| Crystal | Symmetry | Method | Result |
|---|---|---|---|
| potassium iron gallium fluoride (K2FeGaF7) | Imma | PBE+U | lattice constant a 7.694 Å; lattice constant b 10.83 Å; lattice constant c 8.036 Å |
| tungsten molybdenum sulfide (WMoS4) | P-6m2 | PBE+D3(BJ) | hole mass (harmonic mean over directions) 0.674 m_e |